First-principles data

monoclinic Ba2Sr(BO3)2 [C2/m] by r2SCAN meta-GGA -> mean Ba Bader volume 23.7 Å^3, mean Sr Bader volume 16.1 Å^3, mean B Bader volume 1.6 Å^3, mean O Bader volume 15.8 Å^3
hexagonal La6RuGa2 [P-62m] by r2SCAN meta-GGA -> mean La Bader volume 27.1 Å^3, mean Ru Bader volume 32.1 Å^3, mean Ga Bader volume 33.7 Å^3